First-principles data

Calculations on the gas-phase dissociative electron attachment e⁻ + GeH(NMe2) → Ge(NMe2) + H⁻ with PBE0-D3(BJ)//ωB97X-D3(BJ) (remark: not checked against measurements) yield a thermochemical onset at 0 K of 2.25 eV. Calculations on a surface Mo atom (bonded to O and 10 Mo, and to C of the adsorbate; 1.1 Å below the adsorbate-free surface's top heavy atom; one of 2 alike) beside reacted HfCp2Me2 (split into C11H13Hf (on O) and CH3 (on Mo)) on Mo(110)-(2×1) with 0.5 ML of O in threefold hollow sites (adsorbed at an areal density of 0.89/nm²) with r2SCAN+rVV10 (remark: other products may be lower) yield a molybdenum–oxygen bond length of 2.08 angstrom, a min. Mo-Mo bond distance of 2.63 angstrom, a largest bond length d(Mo–Mo) of 3.21 angstrom and a Mo(surface)-C(adsorbate) bond distance of 2.30 angstrom. With rev-vdW-DF2, we obtain for AlH2F adsorbed on the Ru(0001) surface (remark: this method missed its lab check) an adsorption energy E_ads (negative = bound) of -3.51 eV and a ΔE_f (vs. Al(s), HF(g), H2(g)) of -3.95 eV. With r2SCAN+rVV10, we obtain for Ce-substituted anatase TiO2 (3 Ce on Ti sites per 8 formula units) (one quasi-random realization, no residual stress) (remark: this method missed its lab check; the anatase cell is probably only metastable; the anatase cell is partly reconstructed; functionals give different forms of the anatase cell; these methods wrongly put other TiO2 phases below rutile) an E_rel (rutile reference) of -187.6 meV per formula unit. With r2SCAN on HSE06 geometries, we obtain for the fluorine-fluorine pair (F_i–F_O) in InGaZnO4 (P2/m) (Ga and Zn ordered in rows, charge +2, spin 1, on the O site with 2 Ga and 2 Zn at a mean 1.99 Å, about C1 symmetry, nucleus: O with 1 Ga at 1.82 Å and 2 Zn at 2.10 to 2.13 Å, 5.79 Å from the atom with the most spin) (remark: the defect's images may have set the spin's place) a C_Q(¹⁷O) of -6.03 MHz and an integrated spin magnetization in the atom's Voronoi volume of 0.446 electrons. With scalar-relativistic LDA, we obtain for the Sb + Te system (two neutral atoms in free space) (lowest-lying state found, classical elastic scattering, repulsive part of the interaction, vs. relative kinetic energy) (remark: not checked against measurements) a cross section for momentum transfer at an energy of 100 eV of 5.72 Å², a cross section for momentum transfer at an energy of 300 eV of 3.70 Å², a cross section for momentum transfer at an energy of 1000 eV of 2.11 Å² and a cross section for momentum transfer at an energy of 3000 eV of 1.13 Å². With ωB97M-V//PBE0-D3(BJ), we obtain for the gas-phase reaction GeMe3(OtBu) → GeMe3(OH) + Me2C=CH2 (remark: not checked against measurements) a H_TS − H_reactants at 298 K, single step of 247.0 kJ mol⁻¹, a Gibbs free energy of activation at 298 K and 1 bar (one step) of 242 kJ mol⁻¹, a Gibbs free energy of activation at 500 K and 1 bar (one step) of 240 kJ mol⁻¹ and a Gibbs free energy of activation at 700 K and 1 bar (one step) of 238 kJ mol⁻¹. With rev-vdW-DF2//r2SCAN+rVV10, we obtain for SiH2(NEt2)2 adsorbed on bare monoclinic HfO2(-111) (intact molecule, surface coverage 0.57 nm^-2) (remark: not checked against measurements) an adsorption energy (negative if bound) of -1.59 eV. Calculations on an In atom (bonded to 5 O and 1 H; to 5 O without the defect; 2.16 Å from the defect) at interstitial H (charge -1; as H on metal; nearest metals Ga at 1.6 Å, In at 2.2 Å, Ga at 3.0 Å, Zn at 3.0 Å and Ga at 3.3 Å) in a-InGaZnO (In:Ga:Zn = 2:3:1) with r²SCAN (remark: not checked against measurements; a learned potential made the glass; usually not the lowest form at this charge; includes a lasting rearrangement of the glass; without the cell's charged background, about 0.2 eV higher per unit of positive charge; with the core hole its sign may differ) yield an initial-state ΔBE(In 1s) vs. the In mean in the defect-free film of 0.09 eV and an In 1s BE shift (initial state only, same atom, defective minus pristine) of 0.12 eV. With r2SCAN+rVV10, we obtain for the ML BN/ML In2Te3 vdW heterostructure (In2Te3 in the polar α-In2Se3 phase) (√3×√3 on 1×1 cells, rotated by 30°, the polar layer strained to fit) (remark: not checked against measurements) a biaxial strain of the α-In2Se3-type In2Te3 layer of 0.05 %, a magnitude of the electrostatic potential step across a lone α-In2Se3-type In2Te3 layer on this lattice of 1.005 V and an isotropic in-plane strain imposed on the BN layer of 0.00 %. Calculations on a single Rh adatom on suspended single-layer 1H-MoS2 in which one vertical S pair is replaced by O (at the saddle point for penetration through the sheet) with r2SCAN+rVV10 yield a deformation energy of the sheet of 7.05 eV. With rev-vdW-DF2, we obtain for SiHI_ad → SiI_ad + H_ad on PtSi (011) (Si-terminated, axes b < a < c) (remark: not checked against measurements) a Δ_rE for separately adsorbed species of -0.49 eV. With HISS + one-dimensional multiphonon theory with HSE06 coupling, we obtain for a vacancy of Ga in beta-Ga2O3 (C2/m) (on the Ga site with 4 O neighbours at a mean 1.84 Å, net spin 2 μB at charge -1 and 1 μB at charge -2, in a metastable form at charge -2) (remark: one charge is never the lowest (negative U); from an extrapolated curve; such values missed their lab check badly, and real capture can be far faster) an electron capture cross-section σ_n at 300 K via direct multiphonon emission, defect charge q = -1 before capture of 1.1e-19 cm². Calculations on the reaction CH3N(C)CH* → CH3NC* + CH* on W(110) with harmonic transition-state theory on r2SCAN+rVV10//rev-vdW-DF2 (remark: the same calculation in rev-vdW-DF2 missed its lab check on barriers) yield a decadic logarithm of the forward rate coefficient in s⁻¹ at 200 °C of 8.5, a decadic logarithm of the forward rate coefficient in s⁻¹ at 300 °C of 9.4, a decadic logarithm of the forward rate coefficient in s⁻¹ at 400 °C of 10.0 and a common logarithm of the rate constant of the back reaction in s⁻¹ per site, at 300 °C and unit coverages of -7.3. With scalar-relativistic r2SCAN, we obtain for an isolated pair of neutral F and Rb atoms (lowest electronic state found, the interaction energy over the bare nuclei's repulsion) (remark: not checked against measurements) an interatomic screening function at 0.15 Å separation of 0.344, an interatomic screening function at 0.2 Å separation of 0.268, an interatomic screening function at 0.25 Å separation of 0.214, an interatomic screening function at 0.3 Å separation of 0.169, an interatomic screening function at 0.35 Å separation of 0.134 and an interatomic screening function at 0.4 Å separation of 0.108. Calculations on polar orthorhombic (Pca21) Hf0.5Zr0.5O2 with Mg on 3.12% of the cation sites and compensating vacancies on 1.56% of the O sites ((111) film at -3% biaxial strain, one quasi-random Zr16Hf15MgO63 cell) with r2SCAN+rVV10 yield an effective coordination number of Mg of 5.5, an average bond distance of Mg to its bonded neighbors of 2.067 angstrom, an effective coordination number of Hf of 6.7, an average bond distance of Hf to its bonded neighbors of 2.106 angstrom, an effective coordination number of Zr of 6.7 and an average bond distance of Zr to its bonded neighbors of 2.123 angstrom. With optB88-vdW//rev-vdW-DF2, we obtain for CH3I on Ni/Si-terminated NiSi(111) (remark: the same calculation in rev-vdW-DF2 missed its lab check) an adsorption energy E_ads (negative = bound) of -0.65 eV and a formation energy referenced to gas-phase CH4, HI and H2 of -0.01 eV. With HSE06, we obtain for the hydrogen-zirconium pair (H_i–Zr_Al) in AlN (lowest-energy configuration for each charge state) (remark: not checked against measurements) a lowest principal elastic dipole moment at charge 0 (positive sign: defect expands the lattice) of 13.2 eV, a median of the three elastic dipole tensor eigenvalues for the defect with charge 0 (positive when the crystal tends to expand) of 13.9 eV and a largest principal value of the elastic dipole tensor in charge state 0 (positive for lattice expansion) of 18.0 eV. Calculations on an isolated 0.42 nm thick (110) slab of IrAl (Pm-3m) (2 atomic layers thick, [1-10] transport direction, T = 300 K) with PBEsol + non-self-consistent spin-orbit coupling on rescaled r2SCAN geometries (remark: not checked against measurements) yield a Sharvin conductance per width G_Sh/W at a Fermi-level offset of -0.2 eV of 4.80 G₀/nm, a Sharvin conductance per width G_Sh/W at a Fermi-level offset of -0.1 eV of 6.01 G₀/nm, a Sharvin conductance per width G_Sh/W at a Fermi-level offset of +0.1 eV of 5.81 G₀/nm and a Sharvin conductance per width G_Sh/W at a Fermi-level offset of +0.2 eV of 5.64 G₀/nm. Calculations on Mn on Si's site in diamond cubic Si (Fd-3m) with r2SCAN with HSE06 band edges (remark: this method missed its lab check on levels) yield a zero-phonon line for hole capture in charge state -1 of 0.83 eV, a lattice reorganization energy λ (h⁺ capture, initial q = -1) of 0.11 eV, a mean phonon energy ħω for hole capture at q = -1 of 37 meV, a Huang–Rhys factor S (lower bound, hole capture, q = -1) of 3.0, a classical barrier height E_b for nonradiative h⁺ capture at q = -1 of 1.15 eV and an emission bandwidth at 300 K for hole capture by a center of charge -1 of 0.19 eV. With r2SCAN-D4//ωB97X-D3(BJ), we obtain for the product complex for the gas-phase protonolysis reaction SiCl(CH3)3 + N2H4 → Si(CH3)3(NHNH2) + HCl (S = 0) (remark: not checked against measurements) a H_rel (298 K, separated reactants as zero) of 6.9 kJ mol⁻¹. With r²SCAN, we obtain for a vacancy of As next to interstitial H in zinc-blende GaAs (F-43m) (in its lowest form at each charge) a lowest principal elastic dipole moment at charge 0 (positive sign: defect expands the lattice) of -12.9 eV, a median of the three elastic dipole tensor eigenvalues for the defect with charge 0 (positive when the crystal tends to expand) of -3.3 eV and a largest principal value of the elastic dipole tensor in charge state 0 (positive for lattice expansion) of 3.1 eV. With HSE06 (relaxed in HSE06), we obtain for a-InGaZnO (In:Ga:Zn = 4:2:3) with one O atom replaced by N (O site, original bond lengths 2.08 Å (Zn) and 2.11, 2.18, 2.21 Å (In)) (remark: a learned potential made the glass; not checked against measurements, and a related check on crystals missed; one site in one model) a (+/0) defect level below the bottom of the conduction band of 0.85 eV, a (0/-) defect level below the bottom of the conduction band of 0.70 eV, a (+/-) defect level above the top of the valence band of 1.36 eV, a (+/0) defect level above the top of the valence band of 1.29 eV and a (0/-) defect level above the top of the valence band of 1.43 eV. With B2GP-PLYP-D3(BJ)//ωB97X-D3(BJ), we obtain for the gas-phase dissociative ionization e⁻ + MoCl4(PMe3)2 → MoCl4(PMe3)⁺ + PMe3 + 2 e⁻ (remark: not checked against measurements) a thermochemical onset at 0 K of 9.29 eV. Calculations on B19 MoRh (Pmma) (r2SCAN-optimized geometry with lattice parameters b < a < c) with HSE06 + Boltzmann transport with a constant relaxation time (remark: the same calculation in r2SCAN missed its lab check on Hall coefficients for a constant mean free path; the lattice has imaginary phonons at 295 K in one or more functionals) yield an ordinary R_H (B ∥ a, B → 0, 295 K) of 1.73 ×10⁻¹⁰ m³/C, a low-field Hall coefficient R_0 for H ∥ b at T = 295 K of 2.36 ×10⁻¹⁰ m³/C, a 295 K low-field ordinary Hall coefficient (B along c, electrons negative, holes positive) of 0.870 ×10⁻¹⁰ m³/C and an orientationally averaged weak-field ordinary Hall coefficient at 295 K of 1.65 ×10⁻¹⁰ m³/C. With rev-vdW-DF2, we obtain for SiI(ads) → I(ads) + Si(ads) on δ-Ni2Si(100) (Ni-terminated, cell axes b < a < c) (remark: this method missed its lab check; a bond is so stretched that an adsorbate may be little more than its pieces) a reaction barrier measured from the adsorbed reactant of 0.17 eV. With PBE0-D3(BJ)/SMD//B3LYP-D4, we obtain for the aqueous cleavage of the Si-O bond of SiF2-O in the ring SiF2O(SiH2O) (a cluster model of strained SiO2) by OH⁻ (3 further explicit waters, etchant at 1 mol/L, associative path) (remark: this method missed its lab check; the change with temperature is unreliable; rough, as its top isn't a saddle) a base-10 logarithm of the per-bond Eyring rate in s⁻¹ at 80 °C and an etchant concentration of 1 mol L⁻¹ of 6.1. With r2SCAN+rVV10//PBE0-D3(BJ), we obtain for the gas-phase reaction W2O4Cl4 → 2 WO2Cl2 (remark: not checked against measurements) a ΔH_298 of dissociation of 74.6 kJ mol⁻¹. With B2GP-PLYP-D3(BJ)//ωB97X-D3(BJ), we obtain for the gas-phase dissociative electron attachment e⁻ + GeCl3(StBu) → GeCl3⁻ + StBu (remark: not checked against measurements) a thermochemical onset at 0 K of -0.66 eV. With LAK + defect scattering theory, we obtain for interstitial N in Ti5Si3 (P63/mcm) (remark: not checked against measurements; only the initial slope, as a whole at.% may add far less; may not be converged with the cell's size) an orientationally averaged specific residual resistivity (dilute limit) of 17.9 μΩ cm per at.%. Calculations on an O atom (in C4H10AlO; bonded to C and Al, and to Ir of the surface) of reacted AlMe2(OiPr) (split into C4H10AlO (on Ir and O) and CH3 (on O)) on O-covered Ir(111) (0.25 ML, fcc sites, 2×2) (adsorbed at an areal density of 0.98/nm²) with PBEsol ΔSCF on r2SCAN+rVV10 geometries (remark: its lab check passed, but had no case like this; other products may be lower) yield a binding energy of the O 1s photoemission line (zero at the Fermi level, calibrated using one measured line) of 531.02 eV. Calculations on PO adsorbed on Al/Co-terminated CoAl(110) with r2SCAN+rVV10//rev-vdW-DF2 (remark: the same calculation in rev-vdW-DF2 missed its lab check; the slab's lower magnetic state isn't used) yield a formation energy referenced to gas-phase H2O, PH3 and H2 of -1.98 eV.